Simulation summary

cubic InP (F4̄3m), recoiling P atom, struck atom coordinated to 4 In, 144 atoms per cell, 0 K, momentum transfer along [-0.08 -1 -0.75], 33° off the direction to a bonded atom, P lying 4.1 Å downrange at a lateral offset of 0.7 Å by r2SCAN molecular dynamics => greatest kinetic energy of any other atom (after a recoil of 6.91 eV) 1.3 eV, greatest kinetic energy of any other atom (after a recoil of 8.29 eV) 1.5 eV, greatest kinetic energy of any other atom (after a recoil of 9.95 eV) 1.8 eV, greatest kinetic energy of any other atom (after a recoil of 11.9 eV) 2.1 eV, greatest kinetic energy of any other atom (after a recoil of 14.3 eV) 2.3 eV, greatest kinetic energy of any other atom (after a recoil of 15.7 eV) 2.5 eV
WSe₂, recoiling Se atom, 2H stacking, PKA with 3 bonded W, 150-atom cell, 0 K, lattice from r2SCAN+rVV10, launched along [-0.11 -0.89 1 -0.55] (104° from a bonded neighbour), path 1.2 Å from the Se atom 4.9 Å in front by r2SCAN molecular dynamics (remark: may be off, as a trajectory didn't conserve energy well) => greatest kinetic energy of any other atom (after a recoil of 11.9 eV) 0.4 eV
Al₂O₃, recoiling Al atom, corundum structure, PKA coordinated by 6 O, 190-atom supercell at 0 K, recoil direction [0.22 -0.47 0.25 1], 41° from the direction to a bonded neighbor, impact parameter 0.7 Å with the Al atom 2.6 Å ahead by r2SCAN molecular dynamics => greatest kinetic energy of any other atom (after a recoil of 4.8 eV) 0.7 eV, greatest kinetic energy of any other atom (after a recoil of 8.29 eV) 1.6 eV, greatest kinetic energy of any other atom (after a recoil of 14.3 eV) 3.8 eV, greatest kinetic energy of any other atom (after a recoil of 17.2 eV) 5.0 eV, greatest kinetic energy of any other atom (after a recoil of 20.6 eV) 6.7 eV, greatest kinetic energy of any other atom (after a recoil of 24.8 eV) 9.1 eV